According to MACE-MPA-0 (machine-learned potential), Sc4CoPt3 [#25] (remark: doubtful: it relaxed to a cell whose proportions differ from the given one's by over 8%) has a volume of 18.5 A^3/atom.

At the GW (G0W0 from HSE06) level, InAlPSb [#156] shows a calculated electronic band gap of 0.95 eV.

At the SevenNet-l3i5 (machine-learned potential) level, Heusler Ni2CuSn (uniaxial [001] strain of +1.5%, laterally clamped) shows an E_strain of 1.318 meV atom⁻¹ and a σ_uniaxial (tensile > 0) of 2.063 GPa.

According to mBEEF, BaMn2NP [#63] (under an applied pressure of 5 GPa) (remark: not the ground state) has a mean density of states in a window of roughly ±0.2 eV centred on EF of 0.640 states/eV per atom and a spin polarisation in the vicinity of the Fermi level of -0.88 %.